Computed values

Compound, Case, Method, Remark, Result
an isolated pair of neutral Br and Mo atoms, "lowest electronic state found, relative to the separate atoms", scalar-relativistic LDA, not checked against measurements, potential energy of interaction with the atoms 2.2 Å apart -3.805 eV
gaseous PH2(SH), -, PBE0-D3(BJ), -, central-atom-to-ligand P-H distance 1.419 Å; central-atom-to-ligand P-S distance 2.118 Å; intrinsic atomic orbital (IAO) charge of the central P atom 0.12 e; atoms-in-molecules (AIM) charge of the central P atom 1.38 e
bare Cu(111), "ordered monolayer of the alkyne C12H5F17 (R-C≡CH → RCC* + ½ H2, R = 1H,1H,2H,2H-perfluorodecyl), 3.04 molecules per nm², 1 per cell", BEEF-vdW on rev-vdW-DF2 geometries, not checked against measurements, SAM formation energy per molecule vs the unfunctionalized surface and gas-phase precursor (negative if exothermic) -1.01 eV; surface work function prior to functionalisation 4.98 eV
isolated Ne⁰–Mn⁰ atom pair, "classical trajectories on the repulsive branch of the lowest potential curve found, at the stated c.m. energy", scalar-relativistic PBE0, not checked against measurements, transport cross section at 100 eV 2.58 Å²; transport cross section at 300 eV 1.37 Å²; transport cross section at 1000 eV 0.656 Å²; transport cross section at 3000 eV 0.296 Å²